## SnTiO4 (I-4m2)
GGA-PBE results
lattice constant a: 3.885 Å
lattice constant c: 10.39 Å